Calculations on the (110) surface of DyAl₃C₃ [Pbca, no. 61] with r2SCAN+rVV10 yield a specific surface energy of 2.29 J/m^2.

With DFT-r2SCAN, we obtain for the (112̄0) surface of CaPd₂B [P6₂22, no. 180] a specific surface energy of 1.29 J/m^2.